RaSiCl6 (R-3) | PET-MAD-S 1.6 (machine-learned potential) | shear modulus (Hill average): 11.40 GPa | Young's modulus (Hill average): 28.95 GPa | elastic constant C11: 27.05 GPa | elastic constant C12: 7.79 GPa | elastic constant C13: 17.48 GPa | elastic constant C33: 80.94 GPa
W$_2$Ru$_4$IrPt (No. 1) | PET-MAD-S 1.6 (machine-learned potential) | shear modulus (Hill average): 151.2 GPa | Young's modulus (Hill average): 382.3 GPa | highest zone-centre vibration of the computed cell: 250.0 cm⁻¹ | energy relative to the Amm2 order: -0.413 meV/atom | Poisson's ratio (Hill average): 0.264 | longitudinal speed of sound in a polycrystal: 5.284 km/s